Within DFT (r2SCAN), InRuSbO6 in #102 is found to have a number of electrons in occupied 5s states per In atom of 0.5, a centroid of the occupied In 5s PDOS (E_VBM = 0) of -6.32 eV, a number of electrons in occupied 5p states per In atom of 0.7, a centroid of the occupied In 5p PDOS (E_VBM = 0) of -4.82 eV, a number of electrons in occupied 4d states per Ru atom of 5.8 and a centroid of the occupied Ru 4d PDOS (E_VBM = 0) of -3.29 eV.
Within r2SCAN+rVV10, Ba9S2Br14 in P-3 is found to have a number of electrons in occupied 5p states per Ba atom of 6.0, a centroid of the occupied Ba 5p PDOS (E_VBM = 0) of -11.76 eV, a number of electrons in occupied 3p states per S atom of 5.5, a centroid of the occupied S 3p PDOS (E_VBM = 0) of -0.13 eV, a number of electrons in occupied 4p states per Br atom of 5.8 and a centroid of the occupied Br 4p PDOS (E_VBM = 0) of -1.94 eV.
Bi3O2(PO4)2 in #2 was studied in DFT (r2SCAN), where its number of electrons in occupied 6s states per Bi atom equals 1.7, its occupied Bi 6s band centre relative to EF equals -7.84 eV, its number of electrons in occupied 6p states per Bi atom equals 1.3, its occupied Bi 6p band centre relative to EF equals -3.76 eV, its number of electrons in occupied 3p states per P atom equals 1.0 and its occupied P 3p band centre relative to EF equals -4.93 eV.
Sr3LaIr8 in #160 was studied in DFT (r2SCAN), where its number of electrons in occupied 5d states per La atom equals 2.3, its occupied La 5d band centre relative to EF equals -2.88 eV, its number of electrons in occupied 4f states per La atom equals 0.3, its occupied La 4f band centre relative to EF equals -1.82 eV, its number of electrons in occupied 5d states per Ir atom equals 8.1 and its occupied Ir 5d band centre relative to EF equals -2.53 eV.
Within DFT (r2SCAN), Sr2CuGe in P21/m is found to have a number of electrons in occupied 3d states per Cu atom of 9.8, an occupied Cu 3d band centre relative to EF of -2.92 eV, a number of electrons in occupied 4s states per Ge atom of 1.7, an occupied Ge 4s band centre relative to EF of -8.15 eV, a number of electrons in occupied 4p states per Ge atom of 4.1 and an occupied Ge 4p band centre relative to EF of -1.78 eV.
Within DFT (r2SCAN), Sc5O5N in #12 is found to have a number of electrons in occupied 3d states per Sc atom of 1.4, an occupied Sc 3d band centre relative to EF of -4.86 eV, a number of electrons in occupied 2p states per O atom of 5.0, an occupied O 2p band centre relative to EF of -6.15 eV, a number of electrons in occupied 2p states per N atom of 4.2 and an occupied N 2p band centre relative to EF of -4.91 eV.
Eu3Pt2 in R-3 was studied in DFT (r2SCAN), where its number of electrons in occupied 5d states per Eu atom equals 1.5, its occupied Eu 5d band centre relative to EF equals -2.45 eV, its number of electrons in occupied 4f states per Eu atom equals 6.8, its occupied Eu 4f band centre relative to EF equals -0.31 eV, its number of electrons in occupied 5d states per Pt atom equals 9.0 and its occupied Pt 5d band centre relative to EF equals -3.05 eV.
Ag3AlTe4 in I-42m was studied in r2SCAN+rVV10, where its number of electrons in occupied 4d states per Ag atom equals 9.8, its occupied Ag 4d band centre relative to EF equals -4.14 eV, its number of electrons in occupied 3p states per Al atom equals 1.9, its number of electrons in occupied 5s states per Te atom equals 1.8, its occupied Te 5s band centre relative to EF equals -11.16 eV and its number of electrons in occupied 5p states per Te atom equals 4.5.
Within DFT (r2SCAN), La2Rh2Ir3B4 in #69 is found to have a number of electrons in occupied 5d states per La atom of 2.0, an occupied La 5d band centre relative to EF of -3.56 eV, a number of electrons in occupied 4f states per La atom of 0.2, an occupied La 4f band centre relative to EF of -2.60 eV, a number of electrons in occupied 4d states per Rh atom of 8.1 and an occupied Rh 4d band centre relative to EF of -4.12 eV.
TlPbBr2Cl in #63 was studied in r2SCAN+rVV10, where its number of electrons in occupied 6s states per Tl atom equals 2.0, its centroid of the occupied Tl 6s PDOS (E_VBM = 0) equals -3.31 eV, its number of electrons in occupied 6p states per Tl atom equals 0.8, its number of electrons in occupied 6s states per Pb atom equals 2.0, its centroid of the occupied Pb 6s PDOS (E_VBM = 0) equals -6.31 eV and its number of electrons in occupied 6p states per Pb atom equals 1.3.
Co8RuSe8 in #225 was studied in DFT (r2SCAN), where its number of electrons in occupied 3d states per Co atom equals 7.9, its occupied Co 3d band centre relative to EF equals -2.08 eV, its number of electrons in occupied 4d states per Ru atom equals 7.3, its occupied Ru 4d band centre relative to EF equals -2.52 eV, its number of electrons in occupied 4p states per Se atom equals 4.4 and its occupied Se 4p band centre relative to EF equals -4.82 eV.
Zr4GeSb7 in #6 was studied in DFT (r2SCAN), where its number of electrons in occupied 4d states per Zr atom equals 3.2, its occupied Zr 4d band centre relative to EF equals -2.32 eV, its number of electrons in occupied 4s states per Ge atom equals 1.5, its occupied Ge 4s band centre relative to EF equals -8.35 eV, its number of electrons in occupied 4p states per Ge atom equals 2.8 and its occupied Ge 4p band centre relative to EF equals -3.19 eV.